Computed values

Crystal  Symmetry  Theory  Formation energy [eV per atom]
Pt2GeSi  P21/m  PET-OMat-S (machine-learned potential)  -0.57
NiRu3  Pm-3m  PBEsol  0.19
Si3CGe2  Imm2  PBE  0.18
YScInN3  I4mm  SevenNet-l3i5 (machine-learned potential)  -1.09